Simulation summary

## HfNbRe2 (space group C2/m)
DFT (r2SCAN) results
mean distance from the Hf site to its 8 nearest neighbours: 2.785 Å

## HfMoTe4 (space group Pm)
rVV10 results
mean distance from the Hf site to its 8 nearest neighbours: 3.107 Å

## Zr3Hf2O10 (space group C2/m)
DFT (PBEsol) results
mean distance from the Hf site to its 8 nearest neighbours: 2.177 Å